Simulation summary

Q: What does r2SCAN give for an O atom (neighbours Ga at 1.82 Å (which has 3 O), Ga at 1.87 Å (4 O), Zn at 1.93 Å (4 O); 2.93 Å from the defect) at an O vacancy (charge +1; the missing O was bonded to 2 In and 1 Ga; nearest metals In at 2.4 Å, In at 2.5 Å, Ga at 3.1 Å, Ga at 3.1 Å and In at 3.5 Å) in amorphous InGaZnO4 of low density (5.24 g/cm³) (remark: a learned potential made the glass; this form is never the stable one in HSE06)?
A: The local s spin magnetization inside the PAW sphere is 0.005 electrons and the p-electron spin moment of the atom within its PAW sphere is 0.054 electrons.